First-principles data

dielectric-dependent range-separated hybrid r²SCAN predicts that 1T-HfS2 (monolayer, free-standing), defect: Hf adatom (remark: a further charge may be stable) has a most positive stable charge state of 2 e and a stable charge state, min. of -2 e.